{"compound": "V3BaNS4", "space_group": "P2_1, no. 4", "method": "DFT-r2SCAN", "energy of formation [eV/atom]": -1.45}
{"compound": "intermetallic FeGa2Al", "space_group": "P2_1/c, no. 14", "method": "DFT-r2SCAN", "energy of formation [eV/atom]": -0.15}